PBEsol+D3 run on Ga8P7As in R3, neutral Ga vacancy (site 4 of 4), 32-atom cell, from the pure elements (remark: doubtful: it includes the strain energy of another functional's geometry) finished: defect formation energy = 2.8 eV
SevenNet-l3i5 (machine-learned potential) run on MgPb₄S₅ in Immm, No. 71, neutral Pb vacancy defect (site 2 of 2), 30-site supercell, all Δμ = 0 relative to the elemental phases finished: defect formation energy = 1.3 eV
OFR2 run on In₃Ga₄Sb₇ in I-4m2, No. 119, neutral Sb vacancy defect (site 3 of 4), 28-site supercell, all Δμ = 0 relative to the elemental phases (remark: doubtful: it includes the strain energy of another functional's geometry) finished: defect formation energy = 3.2 eV
HSE06 hybrid DFT run on Cs₂AuCdO in P-1, No. 2, neutral Cs vacancy defect (3-fold site), 30-site supercell, all Δμ = 0 relative to the elemental phases (remark: doubtful: it includes the strain energy of another functional's geometry) finished: defect formation energy = 1.1 eV
r2SCAN meta-GGA run on SrAu₄Sb in F-43m, No. 216, neutral interstitial O atom, 24-site supercell, all Δμ = 0 relative to the elemental phases (remark: doubtful) finished: defect formation energy = -1.4 eV
r2SCAN+D3(BJ) run on CaLa₂Zn in P4/mmm, No. 123, neutral native La interstitial, 32-site supercell, all Δμ = 0 relative to the elemental phases (remark: doubtful) finished: defect formation energy = 1.3 eV
r2SCAN meta-GGA run on PbCdBr2I2 in C2/m, neutral Pb vacancy, 36-atom cell, from the pure elements (remark: doubtful: it includes the strain energy of another functional's geometry) finished: defect formation energy = 4.2 eV
PET-MAD-S 1.6 (machine-learned potential) run on Mg₁₂PtIn₃ in P4/mmm, No. 123, neutral In vacancy defect (site 1 of 2), 32-site supercell, all Δμ = 0 relative to the elemental phases finished: defect formation energy = 1.5 eV
r2SCAN meta-GGA run on Mg₂Cd₄S₃Se₃ in P3m1, No. 156, neutral native Se interstitial, 36-site supercell, all Δμ = 0 relative to the elemental phases finished: defect formation energy = 1.6 eV
DFT (PBEsol) run on Mg₄RhPd₂Ag in R-3m, No. 166, neutral Rh vacancy defect, 32-site supercell, all Δμ = 0 relative to the elemental phases finished: defect formation energy = 0.8 eV
r2SCAN meta-GGA run on HfZrMnFe in F-43m, neutral Zr-on-Fe antisite, 32-atom cell, from the pure elements (remark: doubtful: it includes the strain energy of another functional's geometry) finished: defect formation energy = 1.9 eV
SevenNet-l3i5 (machine-learned potential) run on Mn₄AlSnC₂ in P-6m2, No. 187, neutral Al vacancy defect, 32-site supercell, all Δμ = 0 relative to the elemental phases (remark: not the ground state; doubtful: it relaxed to a cell whose proportions differ from the given one's by over 8%) finished: defect formation energy = 1.6 eV
PET-MAD-S 1.6 (machine-learned potential) run on Mg₂TiRh₄In in P4/mmm, No. 123, neutral In vacancy defect, 32-site supercell, all Δμ = 0 relative to the elemental phases finished: defect formation energy = 3.3 eV
DFT (PBEsol) run on Y₂Sc₃AlN₆ in Pm, No. 6, neutral Al-on-Y antisite defect (site 2 of 2), 24-site supercell, all Δμ = 0 relative to the elemental phases finished: defect formation energy = 1.7 eV
r2SCAN+SOC run on Hf₆TiN₇ in R-3, No. 148, neutral native N interstitial, 28-site supercell, all Δμ = 0 relative to the elemental phases (remark: doubtful: it includes the strain energy of another functional's geometry) finished: defect formation energy = 3.1 eV
r2SCAN meta-GGA run on NiAgS₄ in P2/c, No. 13, neutral Ni-on-Ag antisite defect, 24-site supercell, all Δμ = 0 relative to the elemental phases finished: defect formation energy = 0.0 eV
rev-vdW-DF2 run on Mg₃Pd₁₂Ga in P4/mmm, No. 123, neutral interstitial N atom, 32-site supercell, all Δμ = 0 relative to the elemental phases (remark: doubtful: it includes the strain energy of another functional's geometry) finished: defect formation energy = 1.4 eV
HSE06 hybrid DFT run on YZnGa₂ in P4/mmm, No. 123, neutral Zn-on-Y antisite defect, 32-site supercell, all Δμ = 0 relative to the elemental phases (remark: doubtful: it includes the strain energy of another functional's geometry) finished: defect formation energy = 3.3 eV
PET-MAD-S 1.6 (machine-learned potential) run on NbWS2Se2 in Cm, neutral S-on-Se antisite (site 1 of 4), 24-atom cell, from the pure elements (remark: doubtful: it includes the strain energy of another functional's geometry) finished: defect formation energy = -0.4 eV
DFT-LDA run on In2PAs in P3m1, neutral As vacancy (site 3 of 4), 48-atom cell, from the pure elements (remark: doubtful: it includes the strain energy of another functional's geometry) finished: defect formation energy = 2.7 eV
DFT (PBEsol) run on YZr₂Ga₉ in P4/mmm, No. 123, neutral Ga vacancy defect (site 3 of 4), 24-site supercell, all Δμ = 0 relative to the elemental phases finished: defect formation energy = 0.9 eV
MS-B86bl run on RbNaTa₂O₆ in P4/mmm, No. 123, neutral O vacancy defect (2-fold site), 30-site supercell, all Δμ = 0 relative to the elemental phases (remark: doubtful: it includes the strain energy of another functional's geometry) finished: defect formation energy = 5.6 eV
TM run on Sc₅Ir₃ in P6₃/mcm, No. 193, neutral interstitial H atom, Ir-rich environment, 32 atoms per supercell (remark: doubtful: it includes the strain energy of another functional's geometry) finished: defect formation energy = -1.0 eV
r2SCAN meta-GGA run on NaMgIrH₆ in F-43m, No. 216, neutral Na-on-Mg antisite defect, 36-site supercell, all Δμ = 0 relative to the elemental phases finished: defect formation energy = 2.5 eV
SevenNet-0 (machine-learned potential) run on In3AlO6 in P-6m2, neutral Al-on-In antisite (5-fold site), 30-atom cell, from the pure elements finished: defect formation energy = -4.3 eV
PET-OMat-S (machine-learned potential) run on RhCo₂Ni₃Al₆ in P4/mmm, No. 123, neutral Ni vacancy defect (site 1 of 2), 48-site supercell, all Δμ = 0 relative to the elemental phases finished: defect formation energy = 1.2 eV
HSE06 hybrid DFT run on Mg₃CdZn₂S₆ in Cm, No. 8, neutral Zn-on-Mg antisite defect (site 3 of 3), 36-site supercell, all Δμ = 0 relative to the elemental phases (remark: doubtful: it includes the strain energy of another functional's geometry) finished: defect formation energy = 1.2 eV
DFT (PBEsol) run on Hf₃Ta₂NbC₆ in P-1, No. 2, neutral C vacancy defect (next to 3 Hf, 2 Nb and 1 Ta), 24-site supercell, all Δμ = 0 relative to the elemental phases finished: defect formation energy = 1.1 eV
SevenNet-l3i5 (machine-learned potential) run on CaPtGa in P-6m2, neutral Pt-on-Ga antisite, 36-atom cell, from the pure elements (remark: doubtful: it relaxed to a cell whose proportions differ from the given one's by over 8%) finished: defect formation energy = 0.3 eV
HSE06 hybrid DFT run on Mo₅Cr₄ in I4/mmm, No. 139, neutral Cr vacancy defect, Cr-rich environment, 27 atoms per supercell (remark: doubtful: it includes the strain energy of another functional's geometry) finished: defect formation energy = 2.6 eV
r2SCAN+D4+SOC run on CuCd₂GaTe₄ in I-42m, No. 121, neutral Ga-on-Cu antisite defect, 32-site supercell, all Δμ = 0 relative to the elemental phases (remark: doubtful: it includes the strain energy of another functional's geometry) finished: defect formation energy = 1.2 eV
HSE06 hybrid DFT run on TiTa3Nb2C3 in P3m1, neutral C vacancy (site 1 of 3), 36-atom cell, from the pure elements (remark: doubtful: it includes the strain energy of another functional's geometry) finished: defect formation energy = 3.5 eV